Computed values

Calculations on K3Tm(PO4)2 (space group P21/m) with DFT-r2SCAN yield an elastic constant (C46) of 1.4 GPa.

Calculations on ErCuGe (space group P63mc) with DFT-r2SCAN yield an elastic constant (C11) of 208 GPa, an elastic constant (C12) of 70.4 GPa, an elastic constant (C13) of 68.6 GPa, an elastic constant (C33) of 113 GPa and an elastic constant (C44) of 79.6 GPa.